DFT results

| crystal | symmetry | case | method | remark | result |
|---|---|---|---|---|---|
| wurtzite GaN | P63mc | Ca on Ga's site next to a vacancy of Ga, net spin 0 μB at charge 0 and 1 μB at charge -1 | DD-r²SCAN | a lower electronic state was found; such values missed their lab check | emission linewidth at 0 K for electron capture by the 0 charge state 0.51 eV; luminescence band width at 0 K for capture of a hole by the defect with charge -1 0.48 eV |
| breaking of the silicon-silicon bond in Si(SiH3)F2-SiH3 (a molecular model of silicon) by the OH⁻ ion in water | - | 1 M etchant, 6 more waters treated explicitly, associative channel | ωB97M-V/SMD//B3LYP-D4 | this method missed its lab check; in ωB97M-V/SMD it lies below a neighboring minimum, so is no barrier from that side | first transition-state free energy with respect to infinitely separated reactants (silicon–oxygen bond formation and hydrogen transfer, 25 °C) 15.6 kJ mol⁻¹ |
| amorphous indium zinc oxide with an atomic In:Zn ratio of 1:3 | - | O atom (bonded to 2 In and 2 Zn; to 1 In and 2 Zn without the defect; 3.68 Å from the defect) at an O vacancy (charge +2; the missing O was bonded to 4 Zn; nearest metals Zn at 1.5 Å, Zn at 1.9 Å, Zn at 2.8 Å, Zn at 2.9 Å and Zn at 3.0 Å) | r2SCAN meta-GGA | such values missed their lab check; a learned potential made the glass; includes a lasting rearrangement of the glass | ¹⁷O quadrupolar coupling constant C_Q -1.34 MHz; EFG asymmetry parameter η 0.89 |
| shorted FeCAP made of (001)-oriented Pca21 Hf0.5Zr0.5O2 and W(110) electrodes | - | 8-cation-plane ordered-alloy film, bcc W electrodes strained to the film's in-plane lattice, abrupt monodomain model, P referenced to cubic fluorite, P pointing up (bottom to top), one H interstitial between cation planes 7 and 8 counted from the bottom, 1 per 79 Å², charge-neutral supercell, layers numbered from the interface P points away from | r²SCAN+rVV10 | not checked against measurements | mean cation Bader charge q_Bader in cation plane 1 2.44 e; mean cation Bader charge q_Bader in cation plane 2 2.67 e; mean cation Bader charge q_Bader in cation plane 3 2.67 e; mean cation Bader charge q_Bader in cation plane 4 2.67 e; mean cation Bader charge q_Bader in cation plane 5 2.67 e; mean cation Bader charge q_Bader in cation plane 6 2.67 e |
| ClF3 on 1 ML Cl-capped Si(111) (one Cl atop each top Si) | - | non-dissociative adsorption, θ = 0.87 nm⁻² | r²SCAN+rVV10 | at best metastable, as a reacted form is lower in r2SCAN+rVV10 | net atoms-in-molecules (Bader) charge on the adsorbate -0.04 e; vacuum level shift ΔE_vac due to adsorption 0.26 eV |
| RhAl | Pm-3m | interstitial He, most stable site, He next to 1 Al and 1 Rh, He taken from He gas | r2SCAN meta-GGA | not checked against measurements | solution energy without ZPE correction 5.55 eV; E_sol (with ZPE) 5.67 eV |
| the reaction Rh(EtCp)(cod)* → Rh(EtCp)* + cod* on Rh(111) precovered with 7.6 O per nm² | - | 1.57 nm² cell, cod: 1,5-cyclooctadiene | rev-vdW-DF2 | this method missed its lab check on clean surfaces' barriers; the layer has a lower arrangement that the search missed; the search may have missed a lower arrangement of the layer; the path may rise further; only an estimate, as no saddle converged | E_TS relative to the gas-phase reactant 0.01 eV |
| ZrO2:(Mg,W) in the polar Pca2₁ phase, on 6.25% and 6.25% of cation sites respectively | - | cell relaxed to zero stress, single Zr28Mg2W2O64 SQS, all units switched together through Pbcm, oxygen penetrating the cation planes | HSE06 on r²SCAN+rVV10 geometries | not checked against measurements | ferroelectric switching barrier 147.6 meV per formula unit |